Computed values

With PBEsol, we obtain for K5Cl4I [P4/mmm] a computed direct band gap of 3.741 eV.

Calculations on orthorhombic HfTi3O8 [C222] (+2.25% axial strain in the [100] direction) with SCAN yield a computed direct band gap of 2.595 eV.

With rev-vdW-DF2, we obtain for trigonal ZrSnS2Se2 [P3m1] a computed direct band gap of 0.843 eV.

With LDA+U, we obtain for HfTiO4 [Cm] a computed direct band gap of 3.657 eV.

With HSEsol, we obtain for trigonal MoSSe [P-3m1] a computed direct band gap of 2.107 eV.

With r²SCAN+rVV10, we obtain for trigonal MgZn7S6Se2 [P3m1] (-1.5% isotropic strain within the (0001) plane) a computed direct band gap of 2.099 eV.

Calculations on trigonal CsInI2 [P-3m1] with HSE06@PBE yield a computed direct band gap of 3.205 eV.

Calculations on ilmenite-type CdSnO3 with HSE06@PBE yield a computed direct band gap of 2.750 eV. Experiment gives it a band gap of 3.07 eV (ilmenite).